First-principles data

Calculations on a surface Ru atom (bonded to 6 Al and 4 Ru, and to O of the adsorbate; level with the adsorbate-free surface's top heavy atom) beside reacted Si(OEt)4 (split into C6H15O3Si (on Al and Ru) and C2H5O (on Al and Ru)) on clean (110) surface of RuAl (θ = 1.00 nm⁻²) with r2SCAN ΔSCF on r2SCAN+rVV10 geometries (remark: its lab check passed, but had no case like this; other products may be lower) yield a core-level Ru 3d5/2 binding-energy shift (relative to the substrate's own line) of 0.08 eV, an initial-state part of the Ru 3d5/2 shift (relative to the substrate's own line) of 0.16 eV and a final-state (screening) part of the Ru 3d5/2 shift (relative to the substrate's own line) of -0.08 eV.